Simulation summary

With rev-vdW-DF2, we obtain for decomposition of adsorbed CHCHCCHCHC to adsorbed CHCHCCH and adsorbed CHC on the Rh(100) surface (remark: this method missed its lab check) an activation energy from the adsorbed reactant of 1.04 eV.
With r2SCAN+rVV10, we obtain for the etch step *InBr + Br2(g) → *InBr-Br + Br (on 1 As), where Br is shared with In (Br2 splitting its Br-Br bond; once the site has reacted with 1 Br2) on pristine InAs(110) surface (1.57 nm² cell) (remark: not checked against measurements; a barrierless path may exist; a higher saddle may lie on the way; a lower path may exist; the saddle covers only a later part of the step) an Ea from the initial state of the path of 0.24 eV and an energy of the transition state relative to the isolated reactants of -2.31 eV.